First-principles data

Crystal; Symmetry; System; Method; Remark; Result; experiment
hexagonal ZrO; P-62m; -; r²SCAN; -; "surface energy weighted by Wulff facet area fractions 1.71 J m⁻²; largest {hkl} Wulff area fraction 58 %; equilibrium crystal shape (ECS) flatness 1.13; elongation of the Wulff polyhedron 1; Wulff shape sphericity Ψ 0.93; formation energy ΔE_f for a 5 nm crystallite -2.737 eV per atom"; -
rhombohedral Sc3Hg2N2; #166; -; r2SCAN+rVV10; -; "surface energy weighted by Wulff facet area fractions 1.27 J m⁻²; largest {hkl} Wulff area fraction 37 %; equilibrium crystal shape (ECS) flatness 1.1; elongation of the Wulff polyhedron 1; formation energy ΔE_f for a 5 nm crystallite -1.265 eV per atom"; -
trigonal NaSc6N2; #164; -; r²SCAN; -; "surface energy weighted by Wulff facet area fractions 0.68 J m⁻²; largest {hkl} Wulff area fraction 60 %; equilibrium crystal shape (ECS) flatness 2.93; elongation of the Wulff polyhedron 1"; -
tetragonal Zr2CuSi2PSe; #129; -; r2SCAN+rVV10; -; "surface energy weighted by Wulff facet area fractions 0.77 J m⁻²; largest {hkl} Wulff area fraction 69 %; equilibrium crystal shape (ECS) flatness 4.82; elongation of the Wulff polyhedron 1; Wulff shape sphericity Ψ 0.64; formation energy ΔE_f for a 5 nm crystallite -0.838 eV per atom"; -
cubic Ba2MgMoO6; #225; -; r²SCAN; -; "surface energy weighted by Wulff facet area fractions 1.12 J m⁻²; largest {hkl} Wulff area fraction 46 %; equilibrium crystal shape (ECS) flatness 1; elongation of the Wulff polyhedron 1; Wulff shape sphericity Ψ 0.97; formation energy ΔE_f for a 5 nm crystallite -2.776 eV per atom"; -
NaLiLa6Co4Zn2B4; P4mm; -; r2SCAN+rVV10; -; "surface energy weighted by Wulff facet area fractions 0.87 J m⁻²; largest {hkl} Wulff area fraction 53 %; equilibrium crystal shape (ECS) flatness 2.49; elongation of the Wulff polyhedron 1; Wulff shape sphericity Ψ 0.80; formation energy ΔE_f for a 5 nm crystallite -0.125 eV per atom"; -
rhombohedral EuThSe2; #166; -; r²SCAN; -; "surface energy weighted by Wulff facet area fractions 0.51 J m⁻²; largest {hkl} Wulff area fraction 100 %; equilibrium crystal shape (ECS) flatness 1; elongation of the Wulff polyhedron 1.05; Wulff shape sphericity Ψ 0.81; formation energy ΔE_f for a 5 nm crystallite -1.849 eV per atom"; -
rhombohedral Ca2AuC8; #166; -; r²SCAN; -; "surface energy weighted by Wulff facet area fractions 0.59 J m⁻²; largest {hkl} Wulff area fraction 55 %; equilibrium crystal shape (ECS) flatness 5.46; elongation of the Wulff polyhedron 1; Wulff shape sphericity Ψ 0.58; formation energy ΔE_f for a 5 nm crystallite -0.050 eV per atom"; -
hexagonal Na2O2 (sodium peroxide); #189; -; r2SCAN+rVV10; -; "surface energy weighted by Wulff facet area fractions 0.77 J m⁻²; largest {hkl} Wulff area fraction 51 %; equilibrium crystal shape (ECS) flatness 1; elongation of the Wulff polyhedron 1.15; Wulff shape sphericity Ψ 0.93; formation energy ΔE_f for a 5 nm crystallite -1.161 eV per atom"; -
trigonal Zr4As5; #164; -; r²SCAN; -; "surface energy weighted by Wulff facet area fractions 0.59 J m⁻²; largest {hkl} Wulff area fraction 63 %; equilibrium crystal shape (ECS) flatness 3.09; elongation of the Wulff polyhedron 1; Wulff shape sphericity Ψ 0.71; formation energy ΔE_f for a 5 nm crystallite -0.969 eV per atom"; -
AgZnF4; P21/c; -; r²SCAN; -; "surface energy weighted by Wulff facet area fractions 0.37 J m⁻²; largest {hkl} Wulff area fraction 48 %; equilibrium crystal shape (ECS) flatness 2.04; elongation of the Wulff polyhedron 1.02; Wulff shape sphericity Ψ 0.82; formation energy ΔE_f for a 5 nm crystallite -1.891 eV per atom"; -
rhombohedral Mo5O12; #167; -; r2SCAN+U; -; "surface energy weighted by Wulff facet area fractions 0.51 J m⁻²; largest {hkl} Wulff area fraction 96 %; equilibrium crystal shape (ECS) flatness 1; elongation of the Wulff polyhedron 1.02; Wulff shape sphericity Ψ 0.82; formation energy ΔE_f for a 5 nm crystallite -1.890 eV per atom"; -
cubic Y4GaSe8; #216; -; r2SCAN+rVV10; -; "surface energy weighted by Wulff facet area fractions 0.45 J m⁻²; equilibrium crystal shape (ECS) flatness 1; elongation of the Wulff polyhedron 1; Wulff shape sphericity Ψ 0.96; formation energy ΔE_f for a 5 nm crystallite -1.561 eV per atom"; -
La2Zr4Ti2N9; C2/m; -; r²SCAN; -; "surface energy weighted by Wulff facet area fractions 1.08 J m⁻²; largest {hkl} Wulff area fraction 51 %; equilibrium crystal shape (ECS) flatness 1.2; elongation of the Wulff polyhedron 1.08; Wulff shape sphericity Ψ 0.87; formation energy ΔE_f for a 5 nm crystallite -1.615 eV per atom"; -
hexagonal KMo3Si6N12; #189; -; r2SCAN+rVV10; -; "surface energy weighted by Wulff facet area fractions 0.53 J m⁻²; largest {hkl} Wulff area fraction 83 %; equilibrium crystal shape (ECS) flatness 9.77; elongation of the Wulff polyhedron 1; Wulff shape sphericity Ψ 0.45"; -
monoclinic InMoO2; #11; -; r2SCAN+rVV10; -; "surface energy weighted by Wulff facet area fractions 0.88 J m⁻²; largest {hkl} Wulff area fraction 34 %; equilibrium crystal shape (ECS) flatness 1.55; elongation of the Wulff polyhedron 1.12; Wulff shape sphericity Ψ 0.86; formation energy ΔE_f for a 5 nm crystallite -1.485 eV per atom"; -
tetragonal Ag2HgSnTe4; #111; -; r2SCAN+rVV10; with most of the surface rearranged; "surface energy weighted by Wulff facet area fractions 0.25 J m⁻²; largest {hkl} Wulff area fraction 56 %; equilibrium crystal shape (ECS) flatness 1.34; elongation of the Wulff polyhedron 1; Wulff shape sphericity Ψ 0.82; formation energy ΔE_f for a 5 nm crystallite -0.044 eV per atom"; -
TiB3O6; Pnma; -; r²SCAN; -; "surface energy weighted by Wulff facet area fractions 0.62 J m⁻²; equilibrium crystal shape (ECS) flatness 1.99; elongation of the Wulff polyhedron 1.02; Wulff shape sphericity Ψ 0.84; formation energy ΔE_f for a 5 nm crystallite -2.616 eV per atom"; -
Zr; R-3m; -; r²SCAN; -; "surface energy weighted by Wulff facet area fractions 1.72 J m⁻²; largest {hkl} Wulff area fraction 21 %; equilibrium crystal shape (ECS) flatness 1; elongation of the Wulff polyhedron 1.05; Wulff shape sphericity Ψ 0.97; formation energy ΔE_f for a 5 nm crystallite 0.354 eV per atom"; Zr (α (hcp), P63/mmc): mean surface energy 1.9 J/m²
CsLiSn2; R-3m; -; r2SCAN+rVV10; -; "surface energy weighted by Wulff facet area fractions 0.41 J m⁻²; equilibrium crystal shape (ECS) flatness 1.08; elongation of the Wulff polyhedron 1; Wulff shape sphericity Ψ 0.96; formation energy ΔE_f for a 5 nm crystallite -0.241 eV per atom"; -
wurtzite beryllium telluride; #186; -; r2SCAN+rVV10; -; "surface energy weighted by Wulff facet area fractions 0.65 J m⁻²; equilibrium crystal shape (ECS) flatness 1"; -
monoclinic Rb2NaRuBr6; #14; -; r2SCAN+rVV10; -; "surface energy weighted by Wulff facet area fractions 0.29 J m⁻²; largest {hkl} Wulff area fraction 20 %; equilibrium crystal shape (ECS) flatness 1; elongation of the Wulff polyhedron 1.02; Wulff shape sphericity Ψ 0.95; formation energy ΔE_f for a 5 nm crystallite -1.243 eV per atom"; -
orthorhombic WIr8Tl; #65; -; r²SCAN; -; "surface energy weighted by Wulff facet area fractions 0.72 J m⁻²; largest {hkl} Wulff area fraction 80 %; equilibrium crystal shape (ECS) flatness 7.89; elongation of the Wulff polyhedron 1; Wulff shape sphericity Ψ 0.50; formation energy ΔE_f for a 5 nm crystallite 0.138 eV per atom"; -
trigonal Hf3Sn2C2; #164; -; r²SCAN; -; "surface energy weighted by Wulff facet area fractions 1.07 J m⁻²; largest {hkl} Wulff area fraction 56 %; equilibrium crystal shape (ECS) flatness 1.88; elongation of the Wulff polyhedron 1; Wulff shape sphericity Ψ 0.79; formation energy ΔE_f for a 5 nm crystallite -0.587 eV per atom"; -
rhombohedral BaTiP2; #166; -; r²SCAN; -; "surface energy weighted by Wulff facet area fractions 0.39 J m⁻²; largest {hkl} Wulff area fraction 63 %; equilibrium crystal shape (ECS) flatness 1; elongation of the Wulff polyhedron 1.37; Wulff shape sphericity Ψ 0.88; formation energy ΔE_f for a 5 nm crystallite -1.019 eV per atom"; -
tetragonal Ga2GeTe; #122; face: (0 0 1); r2SCAN+rVV10; -; "surface energy weighted by Wulff facet area fractions 0.76 J m⁻²; largest {hkl} Wulff area fraction 37 %; equilibrium crystal shape (ECS) flatness 1; elongation of the Wulff polyhedron 1.04; Wulff shape sphericity Ψ 0.96; formation energy ΔE_f for a 5 nm crystallite -0.070 eV per atom"; -
GeVO4; Cmmm; -; r²SCAN; -; "surface energy weighted by Wulff facet area fractions 1.04 J m⁻²; largest {hkl} Wulff area fraction 32 %; equilibrium crystal shape (ECS) flatness 1.15; elongation of the Wulff polyhedron 1.4; Wulff shape sphericity Ψ 0.87; formation energy ΔE_f for a 5 nm crystallite -2.128 eV per atom"; -
trigonal Mg2Hf2C; #164; face: (0 0 1); r²SCAN; -; "surface energy weighted by Wulff facet area fractions 1.33 J m⁻²; largest {hkl} Wulff area fraction 36 %; equilibrium crystal shape (ECS) flatness 1.6; elongation of the Wulff polyhedron 1; Wulff shape sphericity Ψ 0.88; formation energy ΔE_f for a 5 nm crystallite -0.236 eV per atom"; -
rhombohedral NaSr2Zr5Zn14; #160; -; r2SCAN+rVV10; -; "surface energy weighted by Wulff facet area fractions 0.63 J m⁻²; largest {hkl} Wulff area fraction 73 %; equilibrium crystal shape (ECS) flatness 4.85; elongation of the Wulff polyhedron 1; Wulff shape sphericity Ψ 0.62; formation energy ΔE_f for a 5 nm crystallite -0.150 eV per atom"; -
monoclinic Ga11ZrO18; #8; -; r²SCAN; -; "surface energy weighted by Wulff facet area fractions 0.82 J m⁻²; largest {hkl} Wulff area fraction 40 %; equilibrium crystal shape (ECS) flatness 1.34; elongation of the Wulff polyhedron 1.17; Wulff shape sphericity Ψ 0.85; formation energy ΔE_f for a 5 nm crystallite -2.079 eV per atom"; -
rhombohedral Sr4SnO6; #167; -; r2SCAN+rVV10; -; "surface energy weighted by Wulff facet area fractions 1.18 J m⁻²; largest {hkl} Wulff area fraction 44 %; equilibrium crystal shape (ECS) flatness 1; elongation of the Wulff polyhedron 1.4; Wulff shape sphericity Ψ 0.94; formation energy ΔE_f for a 5 nm crystallite -2.669 eV per atom"; -
monoclinic KYHfTiO6; #14; -; r2SCAN+rVV10; -; "surface energy weighted by Wulff facet area fractions 0.65 J m⁻²; largest {hkl} Wulff area fraction 68 %; equilibrium crystal shape (ECS) flatness 3.59; elongation of the Wulff polyhedron 1.16; Wulff shape sphericity Ψ 0.66; formation energy ΔE_f for a 5 nm crystallite -3.396 eV per atom"; -